| Formula | Space group | Method | Remark | Total energy with respect to the P$\bar{6}$m2 structure [meV atom⁻¹] |
|---|---|---|---|---|
| LuY | No. 221 | LDA (VWN) | doubtful: it includes the strain energy of another functional's geometry | 126.1 |
| ZrTiN$_2$ | No. 123 | PET-OMat-S (machine-learned potential) | - | -68.05 |
| LiPd | No. 166 | DFT (PBE) | doubtful: it includes the strain energy of another functional's geometry | 2.16 |
| TiV | No. 65 | WC | doubtful: it includes the strain energy of another functional's geometry | -93.49 |
| ScAlN$_2$ | No. 33 | DFT (PBE) | doubtful: it includes the strain energy of another functional's geometry | -111.1 |
| TiTa | No. 166 | WC | doubtful: it includes the strain energy of another functional's geometry | -4.89 |
| NiCu | Cmmm | MEAM (force field) | - | 76.26 |
| CoPd | No. 166 | SevenNet-0 (machine-learned potential) | - | -4.09 |